{"formula": "amorphous In-Ga-O with In:Ga = 1:5", "case": "O atom (bonded to 1 In and 2 Ga; 3.08 Å from the defect) at an O vacancy (charge +2; the missing O was bonded to 1 In and 2 Ga; nearest metals Ga at 2.1 Å, In at 2.3 Å, Ga at 3.1 Å, Ga at 3.5 Å and In at 3.6 Å)", "xc": "r2SCAN", "remark": "such values missed their lab check; a learned potential made the glass", "C_Q(¹⁷O) [MHz]": 5.98, "quadrupolar asymmetry": 0.52}
{"formula": "diffusion of F along the (20-21)[1-210] symmetric tilt GB in hcp Ru", "xc": "PBEsol", "remark": "the same calculation in r2SCAN missed its lab check", "excess energy of F on a substitutional site over the most favorable F configuration there [eV]": 0.00, "relative energy of the substitutional F–vacancy pair on Ru sites, referenced to the most stable F state there [eV]": 1.22, "relative energy of interstitial F, referenced to the most stable F state there [eV]": 1.34}
{"formula": "(110) face of bare copper", "case": "ordered monolayer of the phosphonic acid C12H27O3P (R-PO(OH)2 → RPO3H* + ½ H2, R = dodecyl), coverage 4.46 molecules nm⁻², 2 per surface cell", "xc": "optB88-vdW on rev-vdW-DF2 geometries", "remark": "this kind of calculation missed its lab check; such changes were mostly too negative; noisy by about 0.05 eV; a thicker slab binds a little more weakly", "coating-induced work function change [eV]": -0.46}
{"formula": "clean CoSi2(111) with the surface stacking sequence Si/Co/Si", "case": "C atom (bonded to H and 2 C; one of 4 alike) of intact adsorbed ZrCp(NMe2)3, at a coverage of 0.91/nm²", "xc": "r2SCAN ΔSCF on r2SCAN+rVV10 geometries", "remark": "not checked against measurements; partly dissociated, with a bond stretched by over 18%; the hole is probably overscreened in this small cell; a charge-transfer final state, so the main line may lie higher", "core-level C 1s binding-energy shift (relative to C bonded to H, 2 C and Zr in gaseous ZrCp(NMe2)3, after adding the adsorbate-free surface's work function) [eV]": -0.69, "final-state (screening) part of the C 1s shift (relative to C bonded to H, 2 C and Zr in gaseous ZrCp(NMe2)3, after adding the adsorbate-free surface's work function) [eV]": -1.28}
{"formula": "one F atom on free-standing graphene with a divacancy whose 4 rim atoms are replaced by O", "case": "where it lands", "xc": "r2SCAN+rVV10", "harmonic frequency of the adsorbate's highest mode (frozen substrate) [cm⁻¹]": 538, "2nd highest harmonic vibrational frequency of the guest (sheet fixed) [cm⁻¹]": 275, "3rd highest harmonic vibrational frequency of the guest (sheet fixed) [cm⁻¹]": 259}
{"formula": "monoclinic zirconium oxide", "sg": "P21/c, No. 14", "case": "Hf at the Zr position next to Al at the Zr position, charge 0, spin 1/2, about C1 symmetry, nucleus: Zr with 7 O at 2.05 to 2.32 Å, 2.32 Å from the atom with the most spin", "xc": "DD-PBE0 on HSE06 geometries", "remark": "a lower, rearranged state exists; the isotropic part lacks core polarization", "⁹¹Zr anisotropic hyperfine coupling constant b (A∥ = a + 2b) [MHz]": 0.54}
{"formula": "amorphous form of Ga2O3", "case": "Ga atom (neighbours O at 1.83, 1.83 and 1.85 Å; H at 1.60 Å; nearest metal Ga at 2.69 Å; 1.6 Å from the defect) at interstitial H (charge -1; as H on metal; nearest metals Ga at 1.6 Å, Ga at 2.0 Å, Ga at 3.1 Å, Ga at 3.6 Å and Ga at 3.6 Å)", "xc": "HSE06 on r2SCAN geometries", "remark": "such values missed their lab check; a learned potential made the glass; usually not the lowest form at this charge", "gallium-71 quadrupolar coupling C_Q [MHz]": 6.9, "quadrupolar asymmetry": 0.85}
{"formula": "wurtzite gallium(III) nitride", "case": "interstitial Be atom next to Fe at the Ga position, charge +2, Cs symmetry, local vibrational mode: the highest of 5", "xc": "r2SCAN", "ν_harm(¹⁵N) − ν_harm(¹⁴N) for substitution of one N at a distance of 1.66 Å from the defect Be [cm⁻¹]": -4.5}